According to r2SCAN meta-GGA, LiOsMoO6 [P-421m] has a calculated energy gap of 0.42 eV.

At the HSE06 hybrid DFT level, beta-As2Te3 [R-3m] shows a calculated smallest valence-to-conduction band separation at the same k-point of 0.56 eV. As measured, As2Te3 (C2/m) has a band gap of 1.0 eV (298 K).

According to r2SCAN+U, LiFeSiO4 [Pna21] has a volumetric mass density of 3.00 g/cm³ and an energy relative to the most stable decomposition products of 50 meV atom⁻¹.

According to r2SCANh, Hf2AsON [P3m1] has a ΔE_f of -2.16 eV per atom.

At the r2SCAN meta-GGA level, SnNi4Zr [F-43m] (remark: the magnetic order is undecided) shows a max. atomic moment of 0.21 μB, a magnetization of 0.09 T, an absolute value of the spin polarization at E_F of 24 % and an energy change from FM to the most stable non-FM ordering of 3 meV per magnetic atom.

According to HSE06 hybrid DFT, Be2MgO3 [Cmc21] has a calculated energy gap of 7.24 eV.

According to r2SCAN meta-GGA, VSiB [Cmcm] has an elastic shear modulus of 204 GPa and a Young's modulus of elasticity of 476 GPa.

At the r2SCAN+U level, MoCrNa2O4 [R-3m] shows an average volume per atom of 10.9 Å^3/atom.

At the r2SCAN+rVV10 level, CrBeCs2Br6 [P21/m] shows a net magnetization of 0.00 Bohr magnetons per atom.

At the DFT (PBE) level, CrNaP2S6 [P2/c] shows a max. atomic moment of 2.55 μB, a magnetization of 0.00 T and an energy change from FM to the most stable non-FM ordering of -55 meV per magnetic atom.

According to r2SCAN meta-GGA, Re2B [P63/mmc] has an elastic shear modulus of 200 GPa and a Young's modulus of elasticity of 510 GPa.

At the r2SCAN+rVV10 level, ThBiTe2 [C2/m] shows a ΔE_f of -0.92 eV per atom.